r2SCAN+U gives CaNi2O(PO4)2 (Pnma, #62) a mean Bader basin volume (Ca) of 11.7 Å³, a mean Bader basin volume (Ni) of 8.1 Å³, a mean Bader basin volume (P) of 2.8 Å³ and a mean Bader basin volume (O) of 13.9 Å³. r2SCAN gives lanthanum platinum zinc germanide (LaPtZnGe2) (I-4m2, #119) a nearest neighbours (Ge–Ge) of 2.53 Å, a nearest neighbours (Pt–Ge) of 2.54 Å, a nearest neighbours (Zn–Ge) of 2.54 Å and a nearest neighbours (La–Ge) of 3.27 Å. r2SCAN gives intermetallic LaRu2Al3 (Cmcm, #63) a reflectance (450 nm) of 43 %, a reflectance (550 nm) of 50 %, a reflectance (633 nm) of 57 % and a reflectance (650 nm) of 58 %. r2SCAN+rVV10 gives CdPb2O2At2 (C2/m) a mean electron mass of 0.45 m_e. r2SCAN shifted to the HSE06 gap predicts that strontium hafnium oxide (Sr6HfO8) (Fm-3m, #225) has a refractive index at long wavelengths of 1.81, an electronic permittivity of 3.26, a refractive index at 589 nm of 1.84, a Abbe number of 39, an onset of direct absorption at 1 per μm of 5.13 eV and a calculated onset above band gap of 0.01 eV. r2SCAN shifted to the HSE06 gap gives lithium protactinium selenide (Li5PaSe5) (C2/m, #12) a calculated onset above band gap of 0.02 eV, an onset of direct absorption at 10 per μm of 2.54 eV, a direct absorption at 589 nm of 0.00 per μm and an efficiency of an ideal solar cell 0.5 μm thick by direct absorption of 13.1 %. r2SCAN predicts that zirconium manganese carbide (ZrMnC) (P-62m, #189) has a permittivity at 633 nm (ε1) of 12 and a permittivity at 633 nm (ε2) of 27. r2SCAN predicts that europium nickel boride (EuNi4B) (P6/mmm, #191) (remark: metallic, and in good metals electrons carry most of the heat) has a bulk over shear modulus of 2.15, a longitudinal sound speed of 5.28 km/s, a transverse sound speed of 2.83 km/s, a mean sound speed of 3.16 km/s, a Debye temperature of 405 K and a minimum lattice thermal conductivity of 1.1 W/(m K). r2SCAN predicts that intermetallic Zr2Ag3In3 (Pmmm, #47) has a unscreened plasma energy of free electrons of 3.66 eV, a least unscreened plasma energy over polarisations of 3.31 eV, a lowest plasmon of 12.16 eV, a sunlight absorbed by an opaque piece of 47 %, a daylight through a 10 nm film of 32 % and a width of hyperbolic range of 0.00 eV. HSE06 predicts that Ba4Se2BrCl (P2/m) has a calculated band gap of 0.00 eV. r2SCAN gives lanthanum yttrium copper germanide (LaYCu2Ge2) (P-3m1, #164) a unscreened plasma energy of free electrons of 2.34 eV, a least unscreened plasma energy over polarisations of 1.58 eV, a lowest plasmon of 13.98 eV, a plasmonic quality −ε1/ε2 at 633 nm of 0.17, a sunlight absorbed by an opaque piece of 50 % and a daylight through a 10 nm film of 36 %. r2SCAN predicts that praseodymium bismuth oxide (Pr3BiO7) (Cmcm, #63) has a mean electron mass of 0.73 m_e. r2SCAN+rVV10 predicts that As2Se2S (C2/m, #12) has a hole mass (along b) of 0.27 m_e, a hole mass (at 11° from c) of 0.81 m_e and a hole mass (at 11° from the normal to the bc plane) of 2.4 m_e. r2SCAN gives rubidium zinc actinium fluoride (Rb2Zn3AcF12) (R-3m, #166) a quadrupole coupling size (Zn) of 5.96 MHz, a highest NQR line (Zn) of 1.77 MHz, a field gradient Vzz (Ac) of 31.1 ×10²¹ V/m² and a field gradient's asymmetry (Ac) of 0.00. r2SCAN gives LiZrPdAl (F-43m) a calculated band gap of 0.90 eV. r2SCAN predicts that NdCrAsO (P4/nmm, #129) has an electrons per atom (filled shells, As 4p) of 4.0, a band centre from the Fermi level (filled shells, As 4p) of -2.96 eV, an electrons per atom (filled shells, O 2p) of 4.8 and a band centre from the Fermi level (filled shells, O 2p) of -3.80 eV. r2SCAN+rVV10 gives Sr4Ni3Bi8 (P-4m2) a calculated band gap with spin-orbit coupling of 0.00 eV. r2SCAN shifted to the HSE06 gap gives potassium cadmium zirconium oxide (K2CdZrO4) (P2/m, #10) a refractive index at long wavelengths of 1.90, an electronic permittivity of 3.62, a refractive index at 589 nm of 1.94, a birefringence at long wavelengths of 0.113, a birefringence at 589 nm of 0.128 and a Abbe number of 32. r2SCAN predicts that Ca2Pt4InGe3 (P-4m2) has an elastic constant (C11) of 142 GPa, an elastic constant (C12) of 73.6 GPa, an elastic constant (C13) of 113 GPa, an elastic constant (C33) of 176 GPa, an elastic constant (C44) of 34.7 GPa and an elastic constant (C66) of 3.4 GPa. r2SCAN+U gives potassium nickel phosphate (KNiPO4) (Pna2_1, #33) a mean Bader basin volume (K) of 19.8 Å³, a mean Bader basin volume (Ni) of 10.8 Å³, a mean Bader basin volume (P) of 2.9 Å³ and a mean Bader basin volume (O) of 16.1 Å³. r2SCAN predicts that niobium germanide (Nb10Ge7) (P-31m, #162) has an absorption of a small sphere in water (400 to 700 nm) of 13 μm²/μm³ and an absorption of a small sphere in water (700 to 1350 nm) of 4.6 μm²/μm³. r2SCAN predicts that Nb4InC2N (P-6m2) has a mean Bader basin volume (Nb) of 12.7 Å³, a mean Bader basin volume (In) of 23.2 Å³, a mean Bader basin volume (C) of 11.1 Å³ and a mean Bader basin volume (N) of 11.9 Å³. HSE06 gives calcium rhodium iridium phosphide (CaRhIrP2) (P3_221, #154) a calculated band gap of 0.66 eV. r2SCAN+rVV10 predicts that Cs5SiP3 (Pnma, #62) has a mean Bader basin volume (Cs) of 36.8 Å³, a mean Bader basin volume (Si) of 13.1 Å³ and a mean Bader basin volume (P) of 41.6 Å³. r2SCAN+rVV10 gives C12H8AgF3N2O4S (P-1) a mean electron mass of 9.10 m_e. r2SCAN gives intermetallic Pd7InSn2 (I4/mmm, #139) a unscreened plasma energy of free electrons of 5.36 eV, a least unscreened plasma energy over polarisations of 4.94 eV, a plasmonic quality −ε1/ε2 at 633 nm of 0.49, a sunlight absorbed by an opaque piece of 34 %, a daylight through a 10 nm film of 28 % and a width of hyperbolic range of 0.00 eV. r2SCAN gives MgNi6Sn (P-6m2) (remark: metallic, and in good metals electrons carry most of the heat) a bulk over shear modulus of 2.51, a longitudinal sound speed of 5.43 km/s, a transverse sound speed of 2.77 km/s, a mean sound speed of 3.10 km/s, a Debye temperature of 401 K and a minimum lattice thermal conductivity of 1.1 W/(m K). r2SCAN+U predicts that sodium vanadium fluoride (Na5V3F12) (P-62m, #189) has a mean Bader charge (Na) of 0.91 e, a mean Bader charge (V) of 1.78 e and a mean Bader charge (F) of -0.82 e. r2SCAN predicts that potassium sodium uranium oxide (K4NaU3O12) (Im-3m, #229) has a permittivity at 633 nm (ε1) of 4.4 and a permittivity at 633 nm (ε2) of 0.16. r2SCAN predicts that intermetallic RhIr3 (Pm-3m, #221) has an absorption of a small sphere in water (400 to 700 nm) of 6.5 μm²/μm³ and an absorption of a small sphere in water (700 to 1350 nm) of 1.8 μm²/μm³. HSE06 predicts that Rb6AuBr3Cl2 (C2/m) has a calculated least direct gap of 4.10 eV, a calculated band gap with spin-orbit coupling of 4.02 eV and a calculated least direct gap with spin-orbit coupling of 4.02 eV. r2SCAN predicts that LaGa2Sn (P4/mmm) has a width of hyperbolic range of 0.00 eV and a mean interband ε2 from 800 to 2500 nm of 42.